Computed values

orthorhombic Ru3Rh in Pmm2
functional: r2SCAN meta-GGA
calculated band gap: 0.0 eV